Calculated properties

Formula & Case & Theory & Remark & Thermochemical reaction threshold ΔE(0 K) [eV] \\
\hline
P⁻ formation from gaseous P(SH) by electron attachment with loss of neutral SH & - & CCSD(T)//ωB97X-D3(BJ) & not checked against measurements; a ground state's spin is unsure & 1.91 \\
negative-ion formation pathway La(OH) + e⁻ → OH⁻ + La in the gas phase & - & r2SCAN-D4//ωB97X-D3(BJ) & not checked against measurements; an atom's spin-orbit lowering may be too small & 3.58 \\
the gas-phase dissociative ionization e⁻ + MgH(OEt) → Mg(OEt) + H⁺ + 2 e⁻ & - & PBE0-D3(BJ)//ωB97X-D3(BJ) & not checked against measurements & 16.42 \\
the gas-phase dissociative electron attachment e⁻ + HfCp2F2 → HfCpF2 + Cp⁻ & - & ωB97M-V//ωB97X-D3(BJ) & not checked against measurements & 2.27 \\
gas-phase dissociative ionization e⁻ + RuEt(CO)2 → RuEt(CO)⁺ (rearranged) + CO + 2 e⁻ & - & ωB97M-V//ωB97X-D3(BJ) & not checked against measurements; a ground state's spin is unsure & 8.67 \\
gas-phase ion-pair formation e⁻ + CF2=CFCH=CH2 → C2F3⁻ + C2H3⁺ + e⁻ & parent molecule: 1,1,2-trifluoro-1,3-butadiene & PBE0-D3(BJ)//ωB97X-D3(BJ) & not checked against measurements & 11.84 \\
gas-phase dissociative electron attachment e⁻ + Sn(iPr)(NMe2)2 → Sn(iPr)(NMe2) + NMe2⁻ & - & B2GP-PLYP-D3(BJ)//ωB97X-D3(BJ) & not checked against measurements & 0.63 \\
gas-phase ion-pair formation e⁻ + SnH2(OMe2) → SnH2⁻ + Me2O⁺ + e⁻ & - & PBE0-D3(BJ)//ωB97X-D3(BJ) & not checked against measurements & 8.98 \\
gas-phase dissociative ionization e⁻ + Ru(allyl)Br(CO)3 → Ru(allyl)Br(CO)2⁺ + CO + 2 e⁻ & - & r2SCAN-D4//ωB97X-D3(BJ) & not checked against measurements & 9.64 \\
gas-phase dissociative electron attachment e⁻ + Al(CH2tBu)Cl2 → AlCl2 + CH2tBu⁻ & - & ωB97M-V//ωB97X-D3(BJ) & not checked against measurements & 3.43 \\
electron-impact dissociative attachment of SbOBr2 gas forming SbBr2 and O⁻ & - & B2GP-PLYP-D3(BJ)//ωB97X-D3(BJ) & not checked against measurements & 1.42 \\
gas-phase electron-impact dissociative ionization WO2S + e⁻ → O⁺ + WOS + 2e⁻ & - & B2GP-PLYP-D3(BJ)//ωB97X-D3(BJ) & not checked against measurements; a ground state's spin is unsure & 20.24 \\